Calculated properties

scandium monotelluride (R-3m); r2SCAN+rVV10; transport spin polarisation Pt (negative for minority spin) 0.00 %; RMS Fermi velocity vF,rms 3.59 10⁵ m/s; lowest intraband plasma frequency over all polarization directions 3.11 eV; resistivity × mean free path (ρλ) 20.0 10⁻¹⁶ Ω m²; ρλ figure of merit along the optimum axis 19.5 10⁻¹⁶ Ω m²; ρ × λ (worst-case axis) 20.2 10⁻¹⁶ Ω m²
Y5AsTe4 (I4/mmm); r2SCAN+rVV10; transport spin polarisation Pt (negative for minority spin) 0.00 %; RMS Fermi velocity vF,rms 6.07 10⁵ m/s; lowest intraband plasma frequency over all polarization directions 1.55 eV; resistivity × mean free path (ρλ) 22.3 10⁻¹⁶ Ω m²; ρλ figure of merit along the optimum axis 16.1 10⁻¹⁶ Ω m²; ρ × λ (worst-case axis) 97.9 10⁻¹⁶ Ω m²
Pt3Te2 (R-3m); r2SCAN+D4; transport spin polarisation Pt (negative for minority spin) 0.00 %; RMS Fermi velocity vF,rms 7.02 10⁵ m/s; unscreened plasma frequency along a 6.00 eV; Drude plasma frequency for E ∥ b 6.00 eV; c-axis plasma energy ħω_p 4.02 eV; lowest intraband plasma frequency over all polarization directions 4.02 eV
ζ-Ti4N3; r²SCAN; transport spin polarisation Pt (negative for minority spin) 0.00 %; lowest intraband plasma frequency over all polarization directions 3.29 eV; ωp (maximum over directions) 3.96 eV; resistivity × mean free path (ρλ) 13.7 10⁻¹⁶ Ω m²; ρλ figure of merit along the optimum axis 11.3 10⁻¹⁶ Ω m²; ρ × λ (worst-case axis) 15.2 10⁻¹⁶ Ω m²